low-density amorphous structure of InGaZnO₄ at 4.75 grams per cubic centimetre, O atom (bonded to 2 In, 1 Ga and 1 Zn at 1.92 to 2.25 Å), defect-free quenched configuration #4 by HSE06 on r2SCAN geometries (remark: such values missed their lab check; a learned potential made the glass) -> NQCC C_Q for ¹⁷O 2.68 MHz